LAK on r2SCAN geometries gives a Zn atom (bonded to 4 O; 2.42 Å from the defect) (the lower in coupling of 2 such) at an O vacancy holding two H (charge +2; as one H on metal and a hydroxyl; the missing O was bonded to 2 Ga and 1 Zn; nearest metals Ga at 1.8 Å, Zn at 1.9 Å, Ga at 2.4 Å, In at 2.8 Å and Zn at 3.6 Å) in melt-quenched amorphous InGaZnO4 (quench rate 270 K/ps) (remark: such values missed their lab check; a learned potential made the glass; includes a lasting rearrangement of the glass) a ⁶⁷Zn quadrupolar coupling constant C_Q of -14.4 MHz.